K3Pr2YS6 in C2/m
functional: r2SCAN+rVV10
volume: 27.1 Å³/atom